- SnPt2Y2 (space group No. 127): r2SCAN (remark: metallic, and in good metals electrons carry most of the heat) B/G 2.79, longitudinal sound velocity vL 3.95 km/s, speed of sound (transverse waves) 1.94 km/s, mean acoustic wave velocity 2.18 km/s, Debye characteristic temperature 232 K, minimum lattice thermal conductivity 0.56 W/m·K
- SnPbTlBr5 (space group No. 15): r2SCAN+rVV10 calculated bandgap energy 2.60 eV
- Hf2Ni3Au (space group P4mm): r2SCAN imaginary part of the interband dielectric function at 3 eV 21, imaginary part of the interband dielectric function at 5 eV 10
- Ca2CuO2Br (space group R-3m): r2SCAN electron occupation of the 3d subshell per copper atom 9.6, Cu 3d-band center vs. VBM (occupied states) -1.02 eV, electron occupation of the 2p subshell per oxygen atom 5.3, O 2p-band center vs. VBM (occupied states) -2.78 eV, electron occupation of the 4p subshell per bromine atom 5.7, Br 4p-band center vs. VBM (occupied states) -3.22 eV
- C15H18Cl2S2 (space group C2/c): r2SCAN+rVV10 energy above the convex hull 107 meV/atom, E_coh per atom 4.60 eV/atom, density 1.51 g cm⁻³
- Ru2Ca4O9 (space group No. 14): r2SCAN spacing between the uppermost valence band and the next one of like spin 0.00 eV
- LiY2Ti2O5S2 (space group Immm): r2SCAN average on-site plus induced spin moment μs per Ti 0.40 Bohr magnetons
- K2TlNbO4 (space group Fmm2): HSE06 calculated bandgap energy 3.94 eV
- B19 CdAu (space group No. 51): r2SCAN E_f -0.21 eV/atom; vs measured: CdAu (phase not stated): formation enthalpy -9.28 kcal/mol (298.15 K)
- Ca4Pd4As3 (space group C2/c): r2SCAN NN Pd–As separation 2.49 Å, NN Ca–Pd separation 2.95 Å, NN Ca–As separation 2.98 Å
- Al2Cu2Ca (space group No. 139): r2SCAN mean Bader effective charge QB of Ca 1.41 e, mean Bader effective charge QB of Cu -1.43 e, mean Bader effective charge QB of Al 0.72 e
- h-WO3 (space group No. 193): r2SCAN shifted to the HSE06 gap refractive index at 589 nm (E ⊥ c) 2.26, refractive index nc at 589 nm 2.43; vs measured: WO3 (P21/c): refractive index 2.3, refractive index 2.5 (single crystal, 298 K, mean of principal indices, modified Chaulnes method)
- AlAuV4C2 (space group No. 187): r2SCAN NN V–C separation 2.00 Å, NN V–Al separation 2.74 Å, NN V–Au separation 2.80 Å
- AuRbH2F8 (space group No. 12): r2SCAN+rVV10 electron occupation of the 4p subshell per rubidium atom 6.0, Rb 4p-band center vs. VBM (occupied states) -6.70 eV, electron occupation of the 5d subshell per gold atom 7.9, Au 5d-band center vs. VBM (occupied states) -5.05 eV, electron occupation of the 1s subshell per hydrogen atom 0.3, H 1s-band center vs. VBM (occupied states) -5.48 eV
- Cu2GeTe2Se (space group No. 44): r2SCAN+rVV10 Ge quadrupolar coupling magnitude 30.7 MHz, highest zero-field quadrupole resonance frequency of the Ge nuclei 4.75 MHz, tellurium electric field gradient (Vzz) 43.6 ×10²¹ V/m², EFG asymmetry parameter η at the Te site 0.03, selenium electric field gradient (Vzz) 27.5 ×10²¹ V/m², EFG asymmetry parameter η at the Se site 0.74
- NiGe (space group No. 129): r2SCAN bare conduction-electron plasma energy Ep 5.40 eV, lowest principal unscreened plasma frequency 5.27 eV, lowest volume plasmon energy Ep 18.55 eV, LSPR quality factor −ε′/ε″ (λ = 633 nm) 0.15, solar absorptance αs (opaque) 42 %, visible light transmission (VLT) through a 10 nm film 22 %
- IrMn3 (space group No. 194): r2SCAN manganese electric field gradient (Vzz) 2.04 ×10²¹ V/m², EFG asymmetry parameter η at the Mn site 0.10, Mn quadrupolar coupling magnitude 16.3 MHz, highest zero-field quadrupole resonance frequency of the Mn nuclei 4.87 MHz
- Au5Ag (space group No. 65): r2SCAN imaginary part of the interband dielectric function at 3 eV 7.4, imaginary part of the interband dielectric function at 5 eV 4.4
- Ni2Mn3Y (space group No. 65): r2SCAN resistivity–mean free path product along the worst axis 28.0 ×10⁻¹⁶ Ω m²
- RuPd2O6 (space group No. 136): r2SCAN average Bader volume of Pd 11.0 Å^3, average Bader volume of Ru 10.3 Å^3, average Bader volume of O 10.6 Å^3
- Fe4NiCuO8 (space group No. 12): r2SCAN+U magnetization 0.24 T
- PbSr3Te4 (space group No. 47): HSE06 calculated direct gap Eg^dir 2.18 eV, calculated band gap in the presence of spin-orbit coupling 1.79 eV, calculated smallest direct gap including spin–orbit coupling (SOC) 1.81 eV
- Nb5PbSe8 (space group No. 12): r2SCAN plasma energy ħω_p 1.82 eV, RMS Fermi velocity 2.85 ×10⁵ m/s, bulk resistivity × electron mean free path 48.2 ×10⁻¹⁶ Ω m², min. plasma freq. 0.86 eV, max. plasma freq. 2.67 eV, product of bulk resistivity and mean free path (ρ0λ) along the optimal axis 23.6 ×10⁻¹⁶ Ω m²
- TlMnSe2O8 (space group No. 12): r2SCAN Mn-site μ_spin magnitude (incl. SOC) 3.31 Bohr magnetons
- SnCu2S2 (space group No. 6): r2SCAN mean Bader effective charge QB of Cu 0.46 e, mean Bader effective charge QB of Sn 0.99 e, mean Bader effective charge QB of S -0.96 e
- Ir2CoFe (space group No. 123): r2SCAN imaginary part of the interband dielectric function at 3 eV 17, imaginary part of the interband dielectric function at 5 eV 7.9
- VSiTe (space group No. 129): r2SCAN+rVV10 wavelength of the reflectance dip 420 nm, reflectance at the dip minimum 41 %
- Hg2TlCl4 (space group No. 1): r2SCAN+rVV10 Cl 3p-band center vs. VBM (occupied states) -2.18 eV
- Pd4Sr2Ge3Si (space group No. 115): r2SCAN E_f -0.71 eV/atom
- KBrO2F2 (space group No. 63): r2SCAN electron effective mass along [100] 2.7 m0, electron m* (∥ c) 23 m0
- Mg2Pd4Cu3 (space group C2/m): r2SCAN elastic constant C46 -4.0 GPa
- CoSc2P (space group No. 38): r2SCAN average Bader volume of Sc 11.3 Å^3, average Bader volume of Co 21.2 Å^3, average Bader volume of P 23.1 Å^3